When trigonal KScS$_2$ (potassium scandium sulfide) (space group P$\bar{3}$m1) is calculated with GGA-PBEsol (remark: without LO-TO splitting), the top optical phonon is 338 cm-1.
We ran PET-OMat-S (machine-learned potential) on tetragonal LaAuGa$_6$ intermetallic (space group P4/mmm) (+2% biaxial (100) strain at constant perpendicular cell length) (remark: without LO-TO splitting) and found that its top optical phonon is 226 cm-1.
When rhombohedral ordered GaAs$_{0.75}$Sb$_{0.25}$ (space group R3m) is calculated with GGA-PBEsol (remark: without LO-TO splitting), the top optical phonon is 259 cm-1.
When CsYIn2I4Br2 (space group P1) (+2% uniaxial strain along [001], other dimensions held) is calculated with GGA-PBEsol (remark: without LO-TO splitting), the top optical phonon is 175 cm-1.
We ran DFT-LDA on MgZn3Se4 (space group P-43m) (remark: without LO-TO splitting) and found that its top optical phonon is 307 cm-1.
When InGaAl2N4 (space group Amm2) is calculated with r²SCAN (remark: without LO-TO splitting), the top optical phonon is 740 cm-1.
We ran PET-MAD-S 1.6 (machine-learned potential) on rhombohedral Ag$_2$TiCl$_6$ (silver titanium chloride) (space group R$\bar{3}$) (remark: without LO-TO splitting) and found that its top optical phonon is 312 cm-1.
When tetragonal As4 Be1 Ge2 Zn1 (space group I$\bar{4}$) (sheared by +6.75% between the [100] and [001] axes) is calculated with HSE (remark: without LO-TO splitting), the top optical phonon is 535 cm-1.
When BaCaGeBi (space group Pmmm) (on the lattice of BaCaSnBi) is calculated with r²SCAN (remark: without LO-TO splitting), the top optical phonon is 136 cm-1.
We ran HSE on monoclinic Bi3 Rb3 S1 Se3 Te2 (space group Cm) (in the unit cell of K$_3$Bi$_3$Te$_2$SSe$_3$) (remark: without LO-TO splitting) and found that its top optical phonon is 213 cm-1.
When tetragonal As2 Sc1 Si2 Zr1 (space group P4mm) is calculated with DFT-LDA (remark: without LO-TO splitting), the top optical phonon is 304 cm-1.
We ran HSEsol on cubic Gd$_3$AlC (gadolinium aluminum carbide) (space group Pm$\bar{3}$m) (-3.6% equibiaxial strain in (001)) (remark: without LO-TO splitting) and found that its top optical phonon is 315 cm-1.
When hexagonal N2 O1 Ru4 Sn1 (space group P$\bar{6}$m2) is calculated with GGA-PBEsol (remark: without LO-TO splitting), the top optical phonon is 502 cm-1.
We ran r²SCAN on orthorhombic TaW$_3$Mo$_4$ intermetallic (space group Pmmm) (+0.75% equibiaxial strain in (100)) (remark: without LO-TO splitting) and found that its top optical phonon is 261 cm-1.
When trigonal Al2 In4 P3 Sb3 (space group P3m1) (+1.6% uniaxial deformation along [11$\bar{2}$0]) is calculated with r²SCAN (remark: without LO-TO splitting), the top optical phonon is 424 cm-1.
We ran HSE on tetragonal BaAl$_2$Sn$_2$ intermetallic (space group I4/mmm) (remark: doubtful: it relaxed to a cell whose proportions differ from the given one's by over 8%; without LO-TO splitting) and found that its top optical phonon is 271 cm-1.
We ran GGA-PBEsol on tetragonal V$_4$C (vanadium carbide) (space group I4$_1$/amd) (remark: without LO-TO splitting) and found that its top optical phonon is 693 cm-1.
When tetragonal TaW$_2$Ti$_2$ intermetallic (space group I4/mmm) is calculated with EAM (force field) (remark: without LO-TO splitting), the top optical phonon is 273 cm-1.
We ran PET-OMat-S (machine-learned potential) on tetragonal B4 N1 P2 Sb1 (space group P$\bar{4}$m2) (remark: without LO-TO splitting) and found that its top optical phonon is 822 cm-1.
When trigonal Be1 H1 P1 Sr1 (space group P3m1) (in the unit cell of CaBePH) is calculated with r²SCAN (remark: without LO-TO splitting), the top optical phonon is 1540 cm-1.
We ran GGA-PBEsol on trigonal Li3 S3 Sc2 Te3 Y1 (space group P31m) (+0.8% equibiaxial strain in (10$\bar{1}$0)) (remark: without LO-TO splitting) and found that its top optical phonon is 375 cm-1.
When thortveitite-type Cd$_2$V$_2$O$_7$ is calculated with GGA-PBEsol (remark: without LO-TO splitting), the top optical phonon is 913 cm-1.
When orthorhombic InGaTe$_3$ (indium gallium telluride) (space group Cmc2$_1$) (+3% uniaxial deformation along [100]) is calculated with r2SCAN+D3(BJ) (remark: without LO-TO splitting), the top optical phonon is 231 cm-1.
When rhombohedral SnMoS$_4$ (tin molybdenum sulfide) (space group R3m) is calculated with rVV10 (remark: without LO-TO splitting), the top optical phonon is 399 cm-1.